First-principles data

Task: estimate the r2SCAN+SOC result for the (100) surface of RhCu2In (space group I-4m2) (7.8 Å film).
Answer: work function 4.44 eV

Q: What does DFT-PBEsol give for a slab model of the (100) surface of TiIrAu (film thickness ~13 Å, plane indexed on the ordered lattice, Ag replacing the outermost Au atoms)?
A: The work function is 4.68 eV.

Task: estimate the hybrid DFT (HSE06) result for hexagonal Sr₃RhIn₃Sn₂(101̄0) surface (space group P6̄2m, #189) (slab thickness = 13.3 Å).
Answer: work function 3.10 eV

Task: estimate the DFT (LDA) result for trigonal Mg₄Rh₂Ag₃(0001) surface (space group P3̄m1, #164) (slab thickness = 8.4 Å).
Answer: work function 4.11 eV